When LiCdPTe$_4$ in I$\bar{4}$ ([110] axis strained uniaxially by -2.4%) is calculated with PET-OMat-S (machine-learned potential), the energy relative to the unstrained cell is 0.717 meV/atom and the uniaxial stress, positive in tension is -0.266 GPa.